Simulation summary

crystal; case; theory; remark; result
a-InGaO (In:Ga = 2:1); "In atom (bonded to 5 O; 2.86 Å from the defect) at an O vacancy holding two H (charge +2; as one H on metal and a hydroxyl; the missing O was bonded to 2 In and 2 Ga; nearest metals Ga at 1.9 Å, In at 2.2 Å, In at 2.3 Å, Ga at 3.3 Å and Ga at 3.5 Å)"; r2SCAN; "such values missed their lab check, which had only other elements; a learned potential made the glass"; "¹¹⁵In NMR quadrupolar coupling parameter C_Q -159 MHz; asymmetry parameter of the nuclear quadrupole interaction 0.19"
amorphous In-Zn oxide (In:Zn = 1:3); In atom (bonded to 5 O at 2.11 to 2.20 Å), defect-free, quenched sample 6; r²SCAN with semicore states; "such values missed their lab check, which had only other elements; a learned potential made the glass"; ¹¹⁵In NMR quadrupolar coupling parameter C_Q 194 MHz
In2O3 in the amorphous state; In atom (bonded to 6 O at 2.04 to 2.53 Å), undefected host, quenched structure no. 6; LAK on r²SCAN geometries; "such values missed their lab check, which had only other elements; a learned potential made the glass; the sign means little, as η is near 1"; ¹¹⁵In NMR quadrupolar coupling parameter C_Q 209 MHz
amorphous 1:3:6 indium-gallium-zinc oxide; "In atom (bonded to 5 O; 2.75 Å from the defect) at an O vacancy with one H 2.4 Å away (charge -1; as H on metal; the missing O was bonded to 2 In, 1 Ga and 1 Zn; the metals nearest to the vacant site are In at 1.7 Å, Ga at 1.9 Å, Zn at 2.3 Å, In at 2.6 Å and Zn at 3.4 Å)"; r2SCAN; "such values missed their lab check, which had only other elements; a learned potential made the glass; it may ionize in a larger cell; metals trap two of the electrons, and in HSE06 such forms are almost never as stable as charge +1"; "¹¹⁵In NMR quadrupolar coupling parameter C_Q 206 MHz; asymmetry parameter of the nuclear quadrupole interaction 0.62"
amorphous In-Zn oxide (In:Zn = 2:1); "In atom (bonded to 5 O; 3.75 Å from the defect) at an O vacancy holding one H (charge +1; as H on metal; the missing O was bonded to 3 In and 1 Zn; nearest metals In at 1.9 Å, In at 2.3 Å, In at 2.3 Å, Zn at 2.7 Å and In at 3.3 Å)"; LAK on r²SCAN geometries; "such values missed their lab check, which had only other elements; a learned potential made the glass"; ¹¹⁵In NMR quadrupolar coupling parameter C_Q 170 MHz
amorphous 1:4:1 indium-gallium-zinc oxide; In atom (bonded to 6 O at 2.06 to 2.52 Å), undefected host, quenched structure no. 4; r²SCAN with semicore states; "such values missed their lab check, which had only other elements; a learned potential made the glass"; ¹¹⁵In NMR quadrupolar coupling parameter C_Q -184 MHz
amorphous 10:1:1 indium-gallium-zinc oxide; In atom (bonded to 6 O at 2.16 to 2.28 Å), undefected host, quenched structure no. 7; r²SCAN with semicore states; "such values missed their lab check, which had only other elements; a learned potential made the glass"; ¹¹⁵In NMR quadrupolar coupling parameter C_Q -140 MHz
amorphous In-Ga-Zn oxide (In:Ga:Zn = 2:3:1); "In atom (bonded to 6 O; to 5 O without the defect; 2.80 Å from the defect) at interstitial H (charge -1; as a hydroxyl; nearest metals Ga at 2.3 Å, In at 2.8 Å, In at 2.8 Å, In at 2.9 Å and Ga at 2.9 Å)"; HSE06 on r²SCAN geometries; "such values missed their lab check, which had only other elements; a learned potential made the glass; metals trap two of the electrons, and in HSE06 such forms are almost never as stable as charge +1; includes a lasting rearrangement of the glass"; ¹¹⁵In NMR quadrupolar coupling parameter C_Q -346 MHz
amorphous In-Ga-Zn oxide (In:Ga:Zn = 1:2:1); "In atom (bonded to 5 O; to 6 O without the defect; 2.84 Å from the defect) at an O vacancy holding one H (charge +1; as H on metal; the missing O was bonded to 1 In and 2 Ga; nearest metals Ga at 1.6 Å, Ga at 2.8 Å, In at 2.8 Å, In at 2.9 Å and Zn at 3.2 Å)"; HSE06 on r²SCAN geometries; "such values missed their lab check, which had only other elements; a learned potential made the glass"; ¹¹⁵In NMR quadrupolar coupling parameter C_Q 335 MHz
amorphous 3:2:1 indium-gallium-zinc oxide; "In atom (bonded to 6 O; 3.65 Å from the defect) at an O vacancy holding one H (charge +1; as H on metal; the missing O was bonded to 1 In, 1 Ga and 1 Zn; nearest metals Ga at 1.7 Å, In at 2.0 Å, Zn at 3.2 Å, Ga at 3.2 Å and In at 3.7 Å)"; HSE06 on r²SCAN geometries; "such values missed their lab check, which had only other elements; a learned potential made the glass; includes a lasting rearrangement of the glass"; ¹¹⁵In NMR quadrupolar coupling parameter C_Q 156 MHz
amorphous 5:1:6 indium-gallium-zinc oxide; "In atom (bonded to 5 O; 3.90 Å from the defect) at an O vacancy holding two H (charge 0; as one H on metal and a hydroxyl; the missing O was bonded to 2 In and 1 Ga; nearest metals Ga at 1.9 Å, In at 2.3 Å, In at 2.5 Å, Zn at 3.2 Å and Zn at 3.8 Å)"; LAK on r²SCAN geometries; "such values missed their lab check, which had only other elements; a learned potential made the glass; it may ionize in a larger cell; the sign means little, as η is near 1"; ¹¹⁵In NMR quadrupolar coupling parameter C_Q -398 MHz
amorphous 2:1:3 indium-gallium-zinc oxide; "In atom (neighbours O at 2.09, 2.12, 2.17 and 2.19 Å; H at 1.80 Å; nearest metal In at 3.29 Å; 1.8 Å from the defect) at an O vacancy holding one H (charge -1; as H on metal; the missing O was bonded to 3 In and 1 Zn; nearest metals In at 2.0 Å, Zn at 2.4 Å, In at 2.4 Å, In at 2.5 Å and Zn at 2.9 Å)"; LAK on r²SCAN geometries; "such values missed their lab check, which had only other elements; a learned potential made the glass; metals trap two of the electrons, and in HSE06 such forms are almost never as stable as charge +1; includes a lasting rearrangement of the glass"; "¹¹⁵In NMR quadrupolar coupling parameter C_Q -324 MHz; asymmetry parameter of the nuclear quadrupole interaction 0.62"
amorphous 2:1:1 indium-gallium-zinc oxide; "In atom (with a share of the trapped electrons; neighbours O at 2.13, 2.16, 2.24 and 2.28 Å; nearest metal Zn at 2.85 Å; 1.81 Å from the defect) at an O vacancy (charge 0; the missing O was bonded to 3 In and 1 Zn; nearest metals In at 1.8 Å, Zn at 2.1 Å, In at 2.3 Å, In at 2.3 Å and Ga at 3.3 Å)"; r2SCAN; "such values missed their lab check, which had only other elements; a learned potential made the glass"; "¹¹⁵In NMR quadrupolar coupling parameter C_Q -339 MHz; asymmetry parameter of the nuclear quadrupole interaction 0.44"
a-InGaO (In:Ga = 3:1); "In atom (bonded to 5 O; 2.85 Å from the defect) at interstitial H (charge -1; as H on metal; nearest metals In at 1.8 Å, In at 2.1 Å, In at 2.8 Å, In at 2.9 Å and In at 3.5 Å)"; r2SCAN; "such values missed their lab check, which had only other elements; a learned potential made the glass; usually not the lowest form at this charge"; "¹¹⁵In NMR quadrupolar coupling parameter C_Q 178 MHz; asymmetry parameter of the nuclear quadrupole interaction 0.64"
amorphous In-Ga-Zn oxide (In:Ga:Zn = 3:1:1); "In atom (bonded to 6 O; 3.40 Å from the defect) at interstitial H (charge +1; as a hydroxyl; nearest metals Zn at 2.4 Å, In at 2.6 Å, In at 2.7 Å, In at 2.8 Å and In at 3.4 Å)"; r2SCAN; "such values missed their lab check, which had only other elements; a learned potential made the glass"; "¹¹⁵In NMR quadrupolar coupling parameter C_Q 247 MHz; asymmetry parameter of the nuclear quadrupole interaction 0.58"
amorphous In-Ga oxide (In:Ga = 1:1); In atom (bonded to 5 O at 2.04 to 2.32 Å), defect-free, quenched sample 7; LAK on r²SCAN geometries; "such values missed their lab check, which had only other elements; a learned potential made the glass"; ¹¹⁵In NMR quadrupolar coupling parameter C_Q -409 MHz
amorphous 2:1:2 indium-gallium-zinc oxide; "In atom (bonded to 5 O; 3.91 Å from the defect) at an O vacancy holding one H (charge -1; as H on metal; the missing O was bonded to 3 In and 1 Ga; nearest metals Ga at 1.8 Å, In at 2.2 Å, In at 2.4 Å, In at 2.5 Å and Ga at 3.4 Å)"; HSE06 on r²SCAN geometries; "such values missed their lab check, which had only other elements; a learned potential made the glass; it may ionize in a larger cell; metals trap two of the electrons, and in HSE06 such forms are almost never as stable as charge +1; the sign means little, as η is near 1"; ¹¹⁵In NMR quadrupolar coupling parameter C_Q -175 MHz
amorphous 5:1:3 indium-gallium-zinc oxide; In atom (bonded to 6 O at 2.16 to 2.30 Å), undefected host, quenched structure no. 6; r²SCAN with semicore states; "such values missed their lab check, which had only other elements; a learned potential made the glass"; ¹¹⁵In NMR quadrupolar coupling parameter C_Q -158 MHz
a-InZnO (In:Zn = 1:1); "In atom (bonded to 6 O; 3.97 Å from the defect) at an O vacancy (charge 0; the missing O was bonded to 1 In and 3 Zn; nearest metals In at 1.5 Å, Zn at 1.9 Å, Zn at 2.2 Å, Zn at 2.9 Å and Zn at 3.3 Å)"; r2SCAN; "such values missed their lab check, which had only other elements; a learned potential made the glass"; "¹¹⁵In NMR quadrupolar coupling parameter C_Q -27 MHz; asymmetry parameter of the nuclear quadrupole interaction 0.41"
a-InGaO (In:Ga = 1:5); "In atom (bonded to 5 O and 1 H; to 5 O without the defect; 1.88 Å from the defect) at an O vacancy holding one H (charge -1; as H on metal; the missing O was bonded to 1 In and 2 Ga; nearest metals In at 1.9 Å, Ga at 2.0 Å, Ga at 2.8 Å, Ga at 3.5 Å and Ga at 3.6 Å)"; LAK on r²SCAN geometries; "such values missed their lab check, which had only other elements; a learned potential made the glass; it may ionize in a larger cell; metals trap two of the electrons, and in HSE06 such forms are almost never as stable as charge +1"; ¹¹⁵In NMR quadrupolar coupling parameter C_Q 254 MHz
amorphous InGaZnO4 with a low mass density of 5.24 g cm⁻³; "In atom (bonded to 5 O; to 6 O without the defect; 2.87 Å from the defect) at an O vacancy with one H 3.9 Å away (charge -1; as H on metal; the missing O was bonded to 2 In and 1 Ga; the metals nearest to the vacant site are In at 1.6 Å, In at 2.0 Å, In at 2.9 Å, In at 3.5 Å and Ga at 3.5 Å)"; LAK on r²SCAN geometries; "such values missed their lab check, which had only other elements; a learned potential made the glass; metals trap two of the electrons, and in HSE06 such forms are almost never as stable as charge +1"; ¹¹⁵In NMR quadrupolar coupling parameter C_Q 397 MHz
amorphous In-Zn oxide (In:Zn = 1:2); "In atom (bonded to 5 O; 2.86 Å from the defect) at an O vacancy (charge +2; the missing O was bonded to 1 In and 3 Zn; nearest metals Zn at 2.0 Å, Zn at 2.1 Å, Zn at 2.5 Å, In at 2.8 Å and In at 2.9 Å)"; LAK on r²SCAN geometries; "such values missed their lab check, which had only other elements; a learned potential made the glass; includes a lasting rearrangement of the glass; the sign means little, as η is near 1"; ¹¹⁵In NMR quadrupolar coupling parameter C_Q -160 MHz
a-InZnO (In:Zn = 5:1); In atom (bonded to 6 O at 2.13 to 2.25 Å), undefected host, quenched structure no. 5; LAK on r²SCAN geometries; "such values missed their lab check, which had only other elements; a learned potential made the glass"; ¹¹⁵In NMR quadrupolar coupling parameter C_Q -97 MHz
amorphous 3:1:2 indium-gallium-zinc oxide; "In atom (bonded to 5 O; 3.95 Å from the defect) at interstitial H (charge -1; as a hydroxyl; nearest metals Ga at 2.4 Å, Ga at 2.5 Å, In at 2.6 Å, In at 2.7 Å and Zn at 3.2 Å)"; r2SCAN; "such values missed their lab check, which had only other elements; a learned potential made the glass; it may ionize in a larger cell; metals trap two of the electrons, and in HSE06 such forms are almost never as stable as charge +1"; "¹¹⁵In NMR quadrupolar coupling parameter C_Q -84 MHz; asymmetry parameter of the nuclear quadrupole interaction 0.65"
a-InZnO (In:Zn = 1:5); "In atom (bonded to 6 O; 3.59 Å from the defect) at an O vacancy holding two H (charge +2; as one H on metal and a hydroxyl; the missing O was bonded to 4 Zn; nearest metals Zn at 1.7 Å, Zn at 2.0 Å, Zn at 2.2 Å, Zn at 2.6 Å and In at 3.1 Å)"; HSE06 on r²SCAN geometries; "such values missed their lab check, which had only other elements; a learned potential made the glass; includes a lasting rearrangement of the glass; the sign means little, as η is near 1"; ¹¹⁵In NMR quadrupolar coupling parameter C_Q 92 MHz
amorphous 4:1:1 indium-gallium-zinc oxide; "In atom (bonded to 5 O; 2.63 Å from the defect) at an O vacancy (charge +2; the missing O was bonded to 2 In and 1 Ga; nearest metals In at 2.5 Å, Ga at 2.6 Å, In at 2.6 Å, In at 3.2 Å and In at 3.5 Å)"; HSE06 on r²SCAN geometries; "such values missed their lab check, which had only other elements; a learned potential made the glass"; ¹¹⁵In NMR quadrupolar coupling parameter C_Q 228 MHz